{"formula": "KHg2AlTe4", "sg": "I222", "xc": "r2SCAN", "calculated band gap [eV]": 1.35}
{"formula": "CsInSb2As2", "sg": "C2", "xc": "r²SCAN+rVV10", "calculated band gap [eV]": 1.34}
{"formula": "MgCdSb4", "sg": "F222", "xc": "HSE06", "calculated band gap [eV]": 1.00}
{"formula": "MgZn2P2", "sg": "P-3m1", "xc": "HSE06", "calculated band gap [eV]": 1.24}
{"formula": "VW3", "sg": "Pm-3n", "xc": "r2SCAN", "calculated band gap [eV]": 0.00}
{"formula": "TaNbSiTe4", "sg": "P21/c", "xc": "HSE06", "calculated band gap [eV]": 0.24}
{"formula": "V2Mn5Co2Al3", "sg": "I-4m2", "xc": "r2SCAN", "calculated band gap [eV]": 0.00}
{"formula": "MgGa2SiAs4", "sg": "I-42m", "xc": "r²SCANh", "calculated band gap [eV]": 1.69}
{"formula": "ZnBe4Te5", "sg": "I-4m2", "xc": "r2SCAN", "calculated band gap [eV]": 2.29}
{"formula": "Ca2CdBi2", "sg": "Pnma", "xc": "HSE06", "calculated band gap [eV]": 0.55}
{"formula": "ordered Mg0.5Hg0.5Te", "sg": "I-42d", "xc": "an optimally tuned hybrid with spin-orbit coupling", "calculated band gap [eV]": 1.67}
{"formula": "ScZr2C3", "sg": "Immm", "xc": "r2SCAN", "calculated band gap [eV]": 0.00}
{"formula": "NaAlSn5", "sg": "Cmc21", "xc": "r²SCAN+rVV10", "calculated band gap [eV]": 0.00}
{"formula": "δ-Ni3Sb", "xc": "r2SCAN", "calculated band gap [eV]": 0.00}
{"formula": "SiSF8", "sg": "R3", "xc": "HSE06", "calculated band gap [eV]": 7.12}
{"formula": "Li10Au3Zn4GaAl2As10", "sg": "C2", "xc": "HSE06", "calculated band gap [eV]": 0.95}
{"formula": "CaHgO2", "sg": "C2/m", "xc": "DD-RSH-CAM with spin-orbit coupling", "calculated band gap [eV]": 5.43}
{"formula": "beryllium silicon nitride (BeSiN2)", "sg": "P-4m2", "xc": "r²SCAN+rVV10", "calculated band gap [eV]": 4.00}
{"formula": "InSn2SbO8", "sg": "C2/m", "xc": "TASK", "calculated band gap [eV]": 2.54}
{"formula": "CsAlS2", "sg": "C2/c", "xc": "DD-r²SCANH with spin-orbit coupling", "calculated band gap [eV]": 5.88}
{"formula": "Cs2Cd2Te3", "sg": "C2/c", "xc": "r²SCAN+rVV10", "calculated band gap [eV]": 1.71}
{"formula": "Bi4As4O11S", "sg": "P1", "xc": "DD-RSH-CAM with spin-orbit coupling", "calculated band gap [eV]": 3.56}
{"formula": "chalcopyrite BeCN2", "case": "spin-unpolarized", "xc": "HSE06", "calculated band gap [eV]": 5.18}
{"formula": "LiCuAl7O14H5", "sg": "R3m", "xc": "HSE06", "calculated band gap [eV]": 4.09}